{"compound": "As₃Ca₄In₄Sb", "space_group": "R3m, No. 160", "method": "GGA-PBEsol", "theoretical HOMO-LUMO gap [eV]": 0.000}
{"compound": "L10 GaMn", "space_group": "P4/mmm, No. 123", "system": "(110) facet, thickness t = 9.6 Å", "method": "PBE+rVV10L", "work function φ [eV]": 4.62}